At the rev-vdW-DF2//r2SCAN+rVV10 level, the etch step (*O)3Si(OH) + H2O(g) + NH3(g) → (*O)2Si(OH)2 + *OH + NH3(g) (H2O breaking the Si-O back bond, with NH3 as the proton's relay) on noncrystalline SiO<sub>2</sub> surface with 4.1 OH per 100 Å² (scission of the 1.62 Å bond at the Si with starting Si-O bonds of 1.59, 1.62, 1.64 and 1.65 Å, in-plane cell area 1.45 nm²) (remark: not checked against measurements; a better way to the gas may need less; one patch of a glass that a learned potential made; one site of one small amorphous model; the surface is metastable, as it has a lower form) shows an E<sub>des</sub> of the gaseous product of 0.81 eV.
At the RPBE//r2SCAN+rVV10 level, the etch step (*Si)SiCl3 + Cl(g) → *Si• + SiCl4(g) (Cl• breaking the last Si-Si back bond) on Si(111) capped by a monolayer of H, one on each topmost Si (surface unit cell of 1.15 nm²) (remark: not checked against measurements) shows an E<sub>des</sub>(product) of -0.21 eV.
At the rev-vdW-DF2//r2SCAN+rVV10 level, the etch step *MoBr3 + *Br → MoBr4(g) (the Mo is an adatom, and takes Br from the terrace) on Mo(110) with 3.6×10¹⁴ cm⁻² Br adsorbed on the terrace (surface unit cell of 1.12 nm²) (remark: not checked against measurements; the open-shell product is less sure) shows an E<sub>des</sub>(product) of 6.13 eV.
According to rev-vdW-DF2//r2SCAN+rVV10, the etch step *NbO + *F → NbOF(g) (the Nb is an adatom, and takes F from the terrace) on Nb(110) with 7.3 F per nm² on its terrace (1.23 nm² cell) (remark: not checked against measurements; the open-shell product is less sure) has an E<sub>des</sub>(product) of 4.62 eV and a desorption energy of the gas-phase product from its most stable adsorbed configuration found of 4.93 eV.
At the RPBE//r2SCAN+rVV10 level, the reaction H* + H* → H2(g) (recombinative desorption) at neighbouring atoms of two dimers in one row (Ge-H and Ge-H) on otherwise clean Si(001)-2×1, with its top three layers of Ge (surface cell area 2.36 nm²) (remark: not checked against measurements; a state with two lone dangling bonds may have a lower, spin-polarized form; includes a rearrangement after desorption) shows an energy required to desorb the gaseous product of -0.28 eV.
At the rev-vdW-DF2//r2SCAN+rVV10 level, the ligand transfer F* + SiHCl(CH3)2 → Cl* + SiHF(CH3)2, which hands Cl to a top Zr atom (originally bonded to 5 F and 3 O) on F-covered monoclinic ZrO<sub>2</sub>(-111), 18.0 F atoms/nm² (surface unit cell of 1.33 nm²) (remark: not checked against measurements; includes a rearrangement after desorption; the ligand ends on another atom; the starting site has a lower form; the surface is metastable, as it has a lower form) shows an E<sub>des</sub>(product) of -0.50 eV.
According to r2SCAN+rVV10, the reaction O-H* + Hf(NMe2)4 → O-Hf(NMe2)3* + HNMe2 (first ligand exchange) on hydroxylated HfO<sub>2</sub> (monoclinic) (-111), 2.3 terminal + 2.3 bridging OH/nm^2 (surface cell area 1.31 nm²) (remark: not checked against measurements; includes a rearrangement after desorption) has an energy required to desorb the gaseous product of -0.12 eV.
At the r2SCAN+rVV10 level, the etch step *TiF + *O + HF(g) + HF(g) → *TiF-F + *O-H + HF(g) (HF splitting its H-F bond over TiF and O, with a second HF as the proton's relay) on F-terminated rutile TiO<sub>2</sub>(110) with terminal and bridging fluorine densities of 5.2 and 5.2 nm⁻², respectively (surface unit cell of 1.15 nm²) (remark: not checked against measurements; a better way to the gas may need less; sensitive to the slab's thickness; the surface is metastable, as it has a lower form) shows an E<sub>des</sub>(product) of 0.42 eV.
According to RPBE//r2SCAN+rVV10, the etch step *OH + *OH → *O + H2O(g) (H2O forming from OH and a neighbouring OH; once the site has reacted with 2 HF) on clean α-Al<sub>2</sub>O<sub>3</sub>(0001) surface (surface unit cell of 1.37 nm²) (remark: not checked against measurements; a better way to the gas may need less) has an E<sub>des</sub>(product) of 0.54 eV.
According to RPBE//r2SCAN+rVV10, the reaction N-H* + AlMe3 → N-AlMe2* + CH4 (first ligand exchange) on AlN (10-10) surface, NH<sub>2</sub>:Al = 1:1 and H:N = 1:1 in the top layer, NH<sub>2</sub> on Al and H on N (surface cell area 0.93 nm²) (remark: not checked against measurements; includes a rearrangement after desorption; other bonds change too) has an energy required to desorb the gaseous product of -0.37 eV.